| Compound | Case | Method | Remark | Result |
|---|---|---|---|---|
| pristine Pt(111) | Mo atom (in MoO2; bonded to 2 O, and to 4 Pt of the surface) of the adsorbed product of the step MoO2Cl* → MoO2* + Cl* (earlier: MoO2Cl2 dissociates at its bond to Cl), coverage 0.94 per nm² | r2SCAN ΔSCF on r2SCAN+rVV10 geometries | not checked against measurements; the program warned about the relaxation's electronic state; the product may have lower forms; less sure for a transition metal in a compound | Mo 3d5/2 core-level shift relative to Mo bonded to 2 O and 2 Cl in gas-phase MoO2Cl2 after adding the work function of the adsorbate-free surface -4.46 eV; initial-state Mo 3d5/2 binding-energy shift vs. Mo bound to 2 O and 2 Cl in MoO2Cl2(g), with the adsorbate-free surface's work function added -1.09 eV; final-state (screening) part of the Mo 3d5/2 shift (relative to Mo bonded to 2 O and 2 Cl in gaseous MoO2Cl2, after adding the adsorbate-free surface's work function) -3.37 eV |
| gas-phase reaction NbEt5 → NbEt4 + Et | - | a collision-limit estimate on ωB97M(2)//PBE0-D3(BJ) | not checked against measurements | log10 of the upper-bound first-order rate constant (s⁻¹) in the high-pressure limit at 200 °C 0.7; log10 of the upper-bound first-order rate constant (s⁻¹) in the high-pressure limit at 300 °C 4.3; log10 of the upper-bound first-order rate constant (s⁻¹) in the high-pressure limit at 400 °C 6.8 |